## glassy InGaZnO₄, Ga atom (neighbours O at 1.89, 1.91, 1.94 and 1.99 Å; H at 1.67 Å; nearest metal Ga at 2.88 Å; 1.67 Å from the defect) at interstitial H (charge -1; as H on metal; nearest metals Ga at 1.7 Å, Zn at 1.7 Å, Zn at 2.7 Å, Ga at 3.3 Å and Ga at 3.3 Å)
r²SCAN results
remark: such values missed their lab check; a learned potential made the glass; usually not the lowest form at this charge; includes a lasting rearrangement of the glass
gallium-71 quadrupolar coupling C_Q: 17.6 MHz
quadrupole asymmetry parameter η: 0.38

## gas-phase complex formed between RhCl₃ and (CH₃)₂NNH₂ before protolysis releases HCl and leaves Rh(CH₃N(CH₃)NH)Cl₂, multiplicity: singlet
PW6B95-D3(BJ)//ωB97X-D3(BJ) results
remark: not checked against measurements; a ground state's spin is unsure
H − H(separated reactants) at 298 K: -182.8 kJ mol⁻¹

## argutite (GeO₂), Cr on the Ge site, total spin moment of 1 μB in the +1 charge state and 2 μB in the 0 charge state
HISS results
remark: a lower electronic state was found; such barriers missed their lab check, and real ones can be far lower
E_b,p (classical, CC diagram, q = 0 before capture): 0.13 eV
Marcus activation energy for hole capture by the defect in charge state 0: 0.13 eV

## amorphous oxide with a metal composition of In:Ga:Zn = 5:1:6, O atom (bonded to 2 In and 2 Zn; 3.87 Å from the defect) at interstitial H (charge -1; as a hydroxyl; nearest metals Zn at 2.5 Å, Zn at 2.6 Å, Ga at 2.6 Å, Zn at 2.7 Å and Zn at 3.0 Å)
r²SCAN results
remark: such values missed their lab check; a learned potential made the glass; it may ionize in a larger cell; metals trap two of the electrons, and in HSE06 such forms are almost never as stable as charge +1; includes a lasting rearrangement of the glass; the sign means little, as η is near 1
¹⁷O quadrupolar coupling constant C_Q: -2.82 MHz
quadrupole asymmetry parameter η: 0.97